Calculated properties

Within revPBE+D3(BJ), rhombohedral Cd2SeTe (space group R3m, rhombohedral) (+1% biaxial strain parallel to (0001)) (remark: without LO-TO splitting) is found to have a highest optical phonon frequency at Γ of 180 1/cm.